DFT results

Formula & Symmetry & System & Functional & Result \\
\hline
CrFeO3 & R-3 & neutral vacant Cr site (Va_Cr), cell size N_atoms = 40 & r²SCAN+rVV10 & total spin magnetic moment of the cell 22 Bohr magnetons; highest spin moment of any atom 3.812 Bohr magnetons \\
TaN & - & (10-10) film, thickness ≈ 8 Å, Nb substituted for the outermost Ta & GGA-PBE & work function 4.02 eV \\
Ti2CO & R-3m & neutral C vacancy, 28-atom cell & GGA-PBEsol & mean outward displacement of first-shell atoms from the defect site 0.085 Å; maximum host-atom displacement Δr_max 0.089 Å \\
alpha-Ga2O3 & R-3c & neutral O interstitial, 40-atom cell, Ga-rich & MACE-MPA-0 (machine-learned potential) & ΔEf 6.22 eV \\